DFT results

## NaCaLuH6 [P-6], neutral O interstitial, 54-atom host supercell, chemical potentials taken from the elemental phases
HSE06 results
remark: doubtful: it includes the strain energy of another functional's geometry
E_f: -3.57 eV

## Pd3Sn2S2 [I213], neutral Sn vacancy, 28-atom host supercell, chemical potentials taken from the elemental phases
r2SCAN results
remark: doubtful: the cells may differ in a second way, such as a distortion that only some of them made, so their differences needn't come from the stated change
E_f: 1.19 eV

## Ga2Al2AsSb3 [P1], neutral Ga antisite on the Al site (next to 1 As and 3 Sb), 32-atom host supercell, chemical potentials taken from the elemental phases
PBEsol results
E_f: 0.03 eV

## Cd3Hg5Te8 [Cm], neutral H interstitial, 32-atom host supercell, chemical potentials taken from the elemental phases
SevenNet-0 (machine-learned potential) results
E_f: 0.72 eV

## Ta2NbO6 [P42/mnm], neutral Ta vacancy, 36-atom host supercell, chemical potentials taken from the elemental phases
PET-OMat-S (machine-learned potential) results
E_f: 1.79 eV

## Mo4SSe6Te [P3m1], neutral Se interstitial, 48-atom cell, from the pure elements
optB88-vdW results
remark: doubtful: it includes the strain energy of another functional's geometry
E_f: 2.98 eV

## Na2TlInS4 [P2/m], neutral Tl vacancy, 32-atom host supercell, chemical potentials taken from the elemental phases
rVV10 results
remark: doubtful: it includes the strain energy of another functional's geometry
E_f: 3.70 eV

## LaAl2Si2 [P-3m1], neutral Al self-interstitial, 45-atom host supercell, chemical potentials taken from the elemental phases
LDA results
remark: doubtful: it includes the strain energy of another functional's geometry
E_f: 0.55 eV

## Mo4S7Te [P3m1], neutral S vacancy (site 1 of 7), 36-atom host supercell, chemical potentials taken from the elemental phases
rVV10 results
E_f: 3.15 eV

## YCu3O4 [Pm-3n], neutral Y vacancy, 32-atom host supercell, chemical potentials taken from the elemental phases
MACE-MPA-0 (machine-learned potential) results
E_f: 7.37 eV

## TiNb4C4 [I4/m], neutral Ti antisite on the Nb site, 36-atom host supercell, chemical potentials taken from the elemental phases
HSE06 results
remark: doubtful: it includes the strain energy of another functional's geometry
E_f: -0.66 eV

## La2Pd4Ga3Si [C222], neutral Ga vacancy (5-fold site), 30-atom host supercell, chemical potentials taken from the elemental phases
r2SCAN results
E_f: 1.92 eV

## Mg3Ga2Si3N8 [P-4], neutral Ga vacancy (site 1 of 2), 32-atom host supercell, chemical potentials taken from the elemental phases
r2SCAN results
E_f: 7.62 eV

## half-Heusler NbIrGe [F-43m], neutral Nb vacancy, 24-atom host supercell, chemical potentials taken from the elemental phases
OFR2 results
remark: doubtful: it includes the strain energy of another functional's geometry
E_f: 4.60 eV

## InGa6P3Sb4 [Cm], neutral In self-interstitial, 42-atom host supercell, chemical potentials taken from the elemental phases
PBEsol results
remark: doubtful: a label or description may not fit the structure that was computed
E_f: 1.39 eV

## Pt3AgCu2Al2 [Pmmm], neutral Al antisite on the Cu site, 32-atom host supercell, chemical potentials taken from the elemental phases
r2SCAN+D3(BJ)+SOC results
remark: doubtful: it includes the strain energy of another functional's geometry
E_f: -1.01 eV

## Ga6Al2Se5S3 [P3m1], neutral Se vacancy (site 4 of 5), 48-atom host supercell, chemical potentials taken from the elemental phases
r2SCAN+D3(BJ) results
E_f: 3.00 eV

## CaCu6As2 [P4/mmm], neutral As self-interstitial, 36-atom host supercell, chemical potentials taken from the elemental phases
r2SCAN results
E_f: 1.23 eV

## CsMg4PAs2 [P4/mmm], neutral Cs self-interstitial, 32-atom host supercell, chemical potentials taken from the elemental phases
HSE06 results
remark: doubtful: it includes the strain energy of another functional's geometry
E_f: 3.67 eV

## RbNa2Cu3P2 [R-3m], neutral Na vacancy, 32-atom host supercell, chemical potentials taken from the elemental phases
r2SCAN+SOC results
remark: doubtful: it includes the strain energy of another functional's geometry
E_f: 1.67 eV

## NpSbSe [P4/nmm], neutral Sb self-interstitial, 24-atom host supercell, chemical potentials taken from the elemental phases
HSE06 results
remark: doubtful: it includes the strain energy of another functional's geometry
E_f: 4.44 eV

## La2Rh3Ge [P63/mmc], neutral Ge vacancy, 36-atom host supercell, chemical potentials taken from the elemental phases
r2SCAN+SOC results
remark: doubtful: it includes the strain energy of another functional's geometry
E_f: 2.45 eV

## Sr2MgIr4Ge3 [P-4m2], neutral C interstitial, 30-atom host supercell, chemical potentials taken from the elemental phases
LDA results
remark: doubtful: it includes the strain energy of another functional's geometry
E_f: 1.36 eV

## Mg4Cu5Zn [P4/mmm], neutral Mg vacancy (8-fold site), 40-atom host supercell, chemical potentials taken from the elemental phases
r2SCAN+D3(BJ)-ATM results
E_f: 1.77 eV

## CsYIn2Br6 [R3], neutral In vacancy (site 2 of 2), 30-atom host supercell, chemical potentials taken from the elemental phases
PBEsol results
E_f: 0.57 eV

## ScAlN2 [P2/m], neutral H interstitial, 24-atom host supercell, chemical potentials taken from the elemental phases
r2SCAN+D3(BJ)-ATM results
remark: doubtful: it includes the strain energy of another functional's geometry
E_f: 2.14 eV

## Cs2PtP2 [Cmcm], neutral Cs vacancy (14-fold site), 30-atom host supercell, chemical potentials taken from the elemental phases
r2SCAN results
E_f: 1.63 eV

## Mg2PtGaO6 [R3], neutral O vacancy (site 1 of 2), 40-atom host supercell, chemical potentials taken from the elemental phases
PBEsol results
E_f: 2.49 eV

## BaCuSi [P213], neutral Si vacancy, 24-atom host supercell, chemical potentials taken from the elemental phases
PBEsol results
E_f: 1.54 eV

## K2TaSnO6 [Fm-3m], neutral O self-interstitial, 30-atom host supercell, chemical potentials taken from the elemental phases
MACE-MPA-0 (machine-learned potential) results
E_f: 1.11 eV

## In6N2PAs3 [P1], neutral P-on-N antisite (site 2 of 2), 24-atom cell, from the pure elements
MACE-MPA-0 (machine-learned potential) results
E_f: -0.98 eV

## D019 trinickel aluminide, neutral Ni vacancy, Ni-rich case, periodic cell with 24 atoms
TM results
remark: doubtful: it includes the strain energy of another functional's geometry
E_f: 1.88 eV